First-principles data

Q: What does LDA give for Y3LuNi4Sb4 (P-43m)?
A: The E_mix (ref. LuNiSb and YNiSb, both F-43m) is 2.004 meV per atom.